DFT results

## rhombohedral LuGa2AlO6 in R3
MACE-MPA-0+D3(BJ) (machine-learned potential) results
remark: without LO-TO splitting
top optical phonon: 683 cm⁻¹

## ZrSiC2 in R3m
PET-MAD-S 1.6 (machine-learned potential) results
remark: without LO-TO splitting
top optical phonon: 783 cm⁻¹

## orthorhombic Ga2AlSbAs2 in Imm2
MACE-MPA-0 (machine-learned potential) results
remark: without LO-TO splitting
top optical phonon: 316 cm⁻¹

## hexagonal SrAu5 in P6/mmm, ε_[0001] = +0.75%, uniaxial
GGA-PBE results
remark: without LO-TO splitting
top optical phonon: 167 cm⁻¹

## hcp Ni in P6_3/mmc
GGA-PBEsol results
remark: without LO-TO splitting
top optical phonon: 306 cm⁻¹

## tetragonal CoAg2NiAl4 in I4mm
SevenNet-l3i5 (machine-learned potential) results
remark: without LO-TO splitting
top optical phonon: 300 cm⁻¹

## rhombohedral Zr3Sn3N8 in R-3m
PET-OMat-S (machine-learned potential) results
remark: without LO-TO splitting
top optical phonon: 749 cm⁻¹

## L21 Ru2FeSn
GGA-PBEsol results
remark: without LO-TO splitting
top optical phonon: 224 cm⁻¹